Calculations on an O atom (bonded to 1 In, 1 Ga and 2 Zn; 3.43 Å from the defect) at an O vacancy (charge +2; the missing O was bonded to 1 Ga and 3 Zn; nearest metals Zn at 2.1 Å, Zn at 2.6 Å, Zn at 2.7 Å, Ga at 2.9 Å and In at 3.5 Å) in InGaZnO4 in the amorphous state with r²SCAN (remark: such values missed their lab check; a learned potential made the glass) yield a quadrupole coupling C_Q of ¹⁷O of 1.89 MHz and a field-gradient asymmetry η of 0.85.